Simulation summary

| compound | case | theory | remark | result |
|---|---|---|---|---|
| Pb segregated at the Σ7 (321)[-111] symmetric tilt grain boundary in fcc Al | one segregated atom for every 1.19 nm² of boundary | r2SCAN meta-GGA | this method missed its lab check | segregation energy at the most stable site, relative to a substitutional site in bulk Al (negative = favorable segregation) -1.17 eV |
| Ti at the coincidence interface of Al(111) with Ti-terminated TiN(111) | substituting on the most compressed Al site, one solute atom per 0.90 nm², matched at 13:12 surface cells, rotated by 16.1°, TiN strained by -1.7% and -1.7% | r2SCAN meta-GGA | not checked against measurements; an idealized interface, with no sites tried inside the TiN; may depend on the cell's size | solute binding energy relative to a substitutional site in bulk Al, negative if bound 0.07 eV |